| Compound | Case | Method | Remark | Result |
|---|---|---|---|---|
| a parallel bilayer of HfS2 on H-MoTe2 in AbA CaB stacking | sites lettered from the bottom, anions in capitals, strained to a common lattice | optB86b-vdW | not checked against measurements; rough, as the gap is nearly or fully closed; sensitive to the choice of valence shells | stacking energy referenced to AbA BcA 31.18 meV per unit cell; perpendicular distance between facing atomic planes of neighbouring layers 3.325 angstrom |
| elementary step HCOOH* → COOH* + H* on O-covered Mo(110) with 10.7 preadsorbed O atoms per nm² | surface cell area 1.12 nm² | RPBE//rev-vdW-DF2 | the layer rearranges into a lower form than its reference; the layer has a lower arrangement that the search missed; the barrier may be far too high, as the path may not begin at the reactant's lowest pose; counts from the reactant's rearranged layer; the top may be too high, as its layer is in a higher form than the reactant's | reaction barrier measured from the adsorbed reactant 0.79 eV; E_a of the reverse step, with the products adsorbed apart as the reference 1.40 eV |
| amorphous SiO2 with 4.1 OH per nm² | reaction O-H* + Ru(tmm)(CO)3 → O-Ru(CO)3(tmm·H)* (Ru(tmm)(CO)3 = tricarbonyl(trimethylenemethane)ruthenium) at a full inhibitor layer of HCOOH (bound by HCOOH + OH* → CHO2* + H2O; 4.1 per nm²), less one molecule per cell,, 1.45 nm² cell | r2SCAN+rVV10 | not checked against measurements; one patch of a glass that a learned potential made; the slab has a lower form | energy of the transition state with respect to the separated reactants 0.72 eV; reaction barrier from the adsorbed state 1.32 eV; change in transition-state energy due to the inhibitor (inhibited − uninhibited, most favorable site on each) 0.55 eV; energy of the adsorbed products relative to the separated reactants -0.19 eV |
| clean RuAl(110) surface | surface Ru atom (bonded to 6 Al and 4 Ru, and to C of the adsorbate; level with the adsorbate-free surface's top heavy atom) beside reacted hexafluorobutadiene (split into 3 × F (on Al and Ru) and C4F3 (on Al and Ru)), at a coverage of 1.00/nm² | PBEsol ΔSCF on r2SCAN+rVV10 geometries | its lab check passed, but had no case like this; other products may be lower | Ru 3d5/2 core-level shift with respect to the substrate line 0.48 eV |